Compound, Symmetry, Theory, Surface formation energy [J/m²]
(001) Sr5Ge3 surface, "I4/mcm, tetragonal", PBE, 0.64